According to DFT (r2SCAN), a (100)-oriented tetragonal Sn2La4O surface (I4/mmm, No. 139) (4.8 Å film) has a WF of 2.8 eV.

According to CAM-B3LYP, a neutral O monovacancy (v_O) (next to 1 V) in tetragonal W2NbVO10 (P4mm, No. 99) (28-atom cell) has a calculated energy of the lowest unoccupied state relative to the highest occupied state of 3.744 eV, a net spin magnetisation per cell of 2 Bohr magnetons and a largest local magnetic moment (spin contribution) of 1.639 Bohr magnetons.

According to hybrid DFT (HSE06), a Ni substitutional on Ir (Ni_Ir) (next to 12 Ir) in tetragonal RhIr3 (P4/mmm, No. 123) (1 in 24) has an average DOS within approximately ±0.4 eV of the Fermi level of 0.768 states/eV per atom.

According to hybrid DFT (HSE06), a (110)-oriented orthorhombic Pd3Ti2 surface (Cmcm, No. 63) (8.9 Å film) has a WF of 3.9 eV.

At the MS-PBEl level, Ni2BiSbAsP (P21) shows an average DOS within approximately ±0.4 eV of the Fermi level of 0.388 states/eV per atom.

According to r²SCAN+SOC, a neutral Ge monovacancy (V_Ge) (next to 2 Ge and 8 Mo) in triclinic ordered TiMo4Ge1.5Si1.5 (P1, No. 1) (32-atom cell, from the pure elements) (remark: doubtful: it includes the strain energy of another functional's geometry) has an E_f of 0.7 eV.

According to hybrid DFT (HSE06), a neutral Bi-on-Te antisite defect (Bi_Te) in orthorhombic Bi2In5Te (Fmm2, No. 42) (32-atom cell) has an average DOS within approximately ±0.4 eV of the Fermi level of 0.380 states/eV per atom.

At the DFT (LDA) level, a neutral Zr interstitial in ZrBi (P213) (32-atom cell, Zr-rich) shows an E_f of 4.3 eV.